Computed values

When orthorhombic Ac4GeTe3 (Cmmm) (wavelength: 633, thickness: 10) is calculated with r2SCAN+rVV10, the least plasma energy over polarisations is 3.14 eV, the ratio of the second-greatest to the greatest of the three principal plasma energies is 0.98, the reflectance at 633 nm is 24 %, the plasmonic quality −ε1/ε2 at 633 nm is 0.00, the lightness L* is 54 and the redness a* is 5.

When hexagonal AuInNd (P-62m) is calculated with DFT (PBEsol), the mean energy of a set of vacancies is 1.42 eV.

When trigonal O6SnSrTe (P312) is calculated with r2SCAN meta-GGA, the density is 5.43 g/cm³, the energy above competing phases is -28 meV/atom and the cohesive energy is 4.67 eV/atom.

When CaCu2O4 (I41/a) is calculated with HSE06 hybrid DFT, the calculated band gap is 2.31 eV.

We ran r2SCAN+rVV10 on Ga4GeSb2Te (I-4) and found that its density is 5.50 g/cm³, its energy above competing phases is 5 meV/atom and its cohesive energy is 3.25 eV/atom.

When the trigonal NaO8Rb3W2 (01-11) surface (P-3m1) is calculated with r2SCAN+rVV10 (remark: about 1.7 eV more on a face of like energy), the semilocal electron affinity is -0.11 eV and the semilocal ionisation energy is 5.48 eV.

When triclinic As12Be8P4Si7W (P1) is calculated with r2SCAN meta-GGA, the volume is 18.6 Å³ per atom.

When the trigonal GeMgO6Te (0001) surface (P-31c) is calculated with r2SCAN meta-GGA, the surface energy is 0.91 J/m².